First-principles data

Substitutional Cl on the As site in CdAs₂ (I4₁22, tetragonal) (1 in every 16 substituted) was studied in r2SCAN, where its substitution energy E_sub equals 0.6 eV.

Within PBEsol, substitutional Cd on the Cu site in Y₂ScNiCu₂Al₃ (Amm2, orthorhombic) (1 in every 8 substituted) is found to have a substitution energy E_sub of 0.3 eV.